Calculated properties

At the HSE06 level, Nb_Al (11-fold site) in trigonal Cu₂Al₃ (space group P-3m1) (1 in 18) shows a D(E) averaged from about 0.4 eV below to about 0.4 eV above E_F of 0.245 states/eV per atom.

At the PBEsol level, orthorhombic Hf₂ZrN (space group Cmmm) shows a polycrystalline transverse sound velocity of 2.535 km s⁻¹ and an elastic-constant Debye temperature T_D of 326.1 K.

At the HSE06 level, the (11-20) surface of Hf2CBi (space group P63/mmc) (3.4 Å film) (remark: doubtful: it includes the strain energy of another functional's geometry) shows a surface formation energy of 1.30 J/m².

According to vdW-DF-cx, Al_Ge in monoclinic ordered Sn₀.₄Ge₀.₂Si₀.₄ (space group C2/m) (1 in 6) (remark: doubtful: it includes the strain energy of another functional's geometry) has an energy of substitution of 0.36 eV.

At the MGGAC level, orthorhombic HfPtPd₂ (space group Cmcm) shows a D(E) averaged from about 0.4 eV below to about 0.4 eV above E_F of 0.266 states/eV per atom.

According to MACE-MPA-0 (machine-learned potential), Gaᵢ (q = 0) in triclinic TiGa (space group P-1) (32-atom cell, Ti-rich) has a defect formation energy of 2.13 eV.

According to PBEsol, the triclinic Gd₃CuO₆ (110) surface (space group P-1) (11.8 Å film) has a highest spin magnetic moment among all atomic sites of 6.839 Bohr magnetons.

At the HSE06 level, Rh_Ni in trirutile NiTa₂O₆ (1 in 4) (remark: doubtful: the moment doesn't fit the electron count, so bands are partly filled on this k-mesh) shows a calculated largest eigenvalue gap in the neighborhood of the Fermi level of 2.232 eV, a calculated occupied-unoccupied gap of 0.000 eV, a cell spin magnetic moment of 6 Bohr magnetons and a highest spin magnetic moment among all atomic sites of 1.736 Bohr magnetons.